DFT results

compound, symmetry, system, theory, remark, result
AgYCa₂AsBr₅, R3̄m, -, r2SCAN+rVV10, -, modulus of elasticity in shear 12 GPa; modulus of elasticity 31 GPa
Be₂TeSe, I4̄2d, -, "the study of doping limits (r2SCAN+rVV10, against HSE06's band edges)", -, p-type pinning level E_pin − E_VBM -0.69 eV; E_CBM − E_pin for n-type doping 0.51 eV; larger of the n-type and p-type doping limits 0.51 eV
V₂La₅O₁₂, C2, -, r2SCAN+U, the magnetic order is undecided, maximum atomic magnetic moment μ_max 0.75 μ_B; Js 0.04 T; energy change from FM to the most stable non-FM ordering 0.0 meV per magnetic atom
AgAuTe4, P2/c, (011) surface, r2SCAN+rVV10, -, specific surface energy 0.47 J/m²
Zn₃CdP₈, C2, -, G0W0 from r2SCAN, -, calculated QP gap at the G0W0 level 2.09 eV
Nb2O3, P-1, -, r2SCAN meta-GGA, -, formation enthalpy -2.46 eV/atom
Re₂W₃Ta₂Sc₂, I4/mmm, -, r2SCAN+rVV10, -, bulk modulus 170 GPa
Zn₃RhNi₂La₃(101̄0) surface, P6̄2m, spin polarization neglected, r2SCAN meta-GGA, -, specific surface energy 1.07 J/m²